Calculated properties

At the r²SCAN level, ScHf2NbN4 [P2/m] shows a quadrupole coupling size (Nb) of 11.5 MHz and a highest NQR line (Nb) of 1.81 MHz.
At the r²SCAN+U+rVV10 level, Cs2CuMnBr6 [P4/nmm] shows a quadrupole coupling size (Mn) of 45.8 MHz and a highest NQR line (Mn) of 13.7 MHz.
At the r²SCAN level, ScPd5Al [P4/mmm] shows a quadrupole coupling size (Al) of 1.98 MHz and a highest NQR line (Al) of 0.593 MHz.
At the r²SCAN level, La2Ir3PdAl4 [P-4m2] shows a quadrupole coupling size (Pd) of 164 MHz and a highest NQR line (Pd) of 49.2 MHz.
At the r²SCAN level, Ag3TiBr2F6 [C2/m] shows a quadrupole coupling size (Br) of 172 MHz and a highest NQR line (Br) of 86.9 MHz.
According to r²SCAN, V3GaN [Pm-3m] has a quadrupole coupling size (Ga) of 6.98 MHz, a highest NQR line (Ga) of 3.49 MHz, a field gradient Vzz (N) of 0.37 ×10²¹ V/m², a field gradient's asymmetry (N) of 0.00, a quadrupole coupling size (N) of 0.183 MHz and a highest NQR line (N) of 0.137 MHz.
According to r²SCAN, CaLa2Pd4Ga3 [P-4m2] has a quadrupole coupling size (La) of 27.0 MHz and a highest NQR line (La) of 5.57 MHz.
According to r²SCAN, SrZrP2 [R3m] has a quadrupole coupling size (Zr) of 10.5 MHz and a highest NQR line (Zr) of 3.16 MHz.
According to r²SCAN, ordered Ba0.5Sr0.5Mg [P4/mmm] has a quadrupole coupling size (Sr) of 3.19 MHz, a highest NQR line (Sr) of 0.531 MHz, a field gradient Vzz (Mg) of 0.27 ×10²¹ V/m², a field gradient's asymmetry (Mg) of 0.95, a quadrupole coupling size (Mg) of 1.32 MHz and a highest NQR line (Mg) of 0.352 MHz.
According to r²SCAN+rVV10, C5H9GdN2O8 [C2221] has a quadrupole coupling size (Gd) of 287 MHz and a highest NQR line (Gd) of 153 MHz.
At the r²SCAN+U level, ZnMnSnF6 [P-31c] shows a quadrupole coupling size (Mn) of 15.1 MHz, a highest NQR line (Mn) of 4.53 MHz, a field gradient Vzz (Sn) of -0.76 ×10²¹ V/m², a field gradient's asymmetry (Sn) of 0.00, a field gradient Vzz (F) of -5.93 ×10²¹ V/m² and a field gradient's asymmetry (F) of 0.48.
According to r²SCAN+rVV10, LaMg3Sb3 [R-3] has a quadrupole coupling size (Mg) of 1.37 MHz, a highest NQR line (Mg) of 0.393 MHz, a field gradient Vzz (Sb) of -4.11 ×10²¹ V/m², a field gradient's asymmetry (Sb) of 0.80, a quadrupole coupling size (Sb) of 54.0 MHz and a highest NQR line (Sb) of 14.7 MHz.
At the r²SCAN level, SrCuAuSn2 [I-4m2] shows a quadrupole coupling size (Cu) of 4.82 MHz, a highest NQR line (Cu) of 2.41 MHz, a field gradient Vzz (Sn) of 9.26 ×10²¹ V/m² and a field gradient's asymmetry (Sn) of 0.42.
At the r²SCAN level, Sr4HfO6 [R-3c] shows a quadrupole coupling size (O) of 0.691 MHz and a highest NQR line (O) of 0.184 MHz.
At the r²SCAN level, ZrTi2Ir2In3 [Amm2] shows a quadrupole coupling size (Ti) of 31.0 MHz and a highest NQR line (Ti) of 6.52 MHz.
At the r²SCAN level, TlCdScF6 [Imma] shows a quadrupole coupling size (Sc) of 8.75 MHz and a highest NQR line (Sc) of 1.73 MHz.